First-principles data

PBEsol on HSE06 geometries run on β-Ga₂O₃ [C2/m], complex formed by a Ca-on-Ga substitution and a F-on-O substitution (CaGa–FO), charge +1, spin 1/2, on the O site with 3 Ga at a mean 1.91 Å and the Ga site with 6 O at a mean 2.00 Å, about C1 symmetry, nucleus: O with 2 Ga at 1.90 to 2.07 Å and 1 Ca at 2.31 Å, with the most spin finished: ¹⁷O Fermi contact term = -24.6 MHz, anisotropic ¹⁷O hyperfine coupling constant b (A∥ = a + 2b) = -75.1 MHz, ¹⁷O quadrupolar coupling constant C_Q = -6.80 MHz, net spin within the atom's Voronoi cell = 0.514 electrons
harmonic transition-state theory on optB88-vdW//rev-vdW-DF2 run on ring-opening step cyclo[CCHCHCHCHCH]* -> CHCHCHCHCCH* on the Cu(111) surface (remark: the same calculation in rev-vdW-DF2 missed its lab check on barriers) finished: log10(k_f/s⁻¹) at 200 °C = -14.1, log10(k_f/s⁻¹) at 300 °C = -9.4, log10(k_f/s⁻¹) at 400 °C = -6.1, log₁₀ of the backward rate constant k_b (s⁻¹) at 300 °C = 6.0
HSE06 + one-dimensional multiphonon theory run on rutile TiO₂ [P4₂/mnm], Fe-on-Ti substitution (FeTi), μ_tot(q = +2) = 4 μB, μ_tot(q = +1) = 3 μB (remark: one charge is never the lowest (negative U); the spin is unsure; depends on the cell's size; the host also self-traps holes; from an extrapolated curve; near or past the s-wave limit, so it only shows fast capture; such values missed their lab check badly, and real capture can be far faster) finished: direct multiphonon-emission cross section for valence-band hole capture at 300 K, q = +1 = 4.3e-14 cm², direct multiphonon-emission cross section for valence-band hole capture at 150 K, q = +1 = 4.3e-14 cm², direct multiphonon-emission cross section for valence-band hole capture at 450 K, q = +1 = 4.5e-14 cm², direct multiphonon hole capture coefficient at 300 K for the defect in charge state +1 = 3.1e-07 cm³/s, E_a(σ_p) near 300 K, q = +1 before capture = 0.00 eV
HISS run on interstitial hydrogen near the interface between amorphous Al₂O₃ and monolayer MoS₂, 0.1 Å on the monolayer MoS₂ side of interface 2, bonded to 1 oxygen at charge +1 but to 1 aluminum at charge -1 (remark: one site in one model; one charge is only metastable; includes a wider rearrangement of the stack; not converged with the cell's size; the same calculation in HSE06 missed its lab check) finished: thermodynamic charge transition level ε(0/-1) relative to the valence band maximum of monolayer MoS₂ = 3.36 eV